Simulation summary

HSE06 on r²SCAN geometries gives an O atom (bonded to 3 Ga; 3.42 Å from the defect) at an O vacancy (charge +2; the missing O was bonded to 3 Ga; nearest metals Ga at 2.0 Å, Ga at 2.2 Å, Ga at 2.2 Å, Ga at 3.1 Å and Ga at 3.6 Å) in amorphous Ga-Zn-O with Ga:Zn = 5:1 (remark: such values missed their lab check; a learned potential made the glass) a ¹⁷O quadrupole coupling constant (C_Q) of 5.03 MHz.